formula	system	functional	remark	N-Al bond length (min) [Å]	longest N-Al bond distance [Å]	nitrogen–aluminum bond distance to the adsorbate [Å]
bare AlN(10-10)	surface N atom (bonded to 3 Al, and to Al of the adsorbate; level with the adsorbate-free surface's top heavy atom; one of 2 alike) beside intact adsorbed AlCl3, coverage 1.08 per nm²	r2SCAN+rVV10	at best metastable, as a reacted form is lower	1.83	1.93	1.98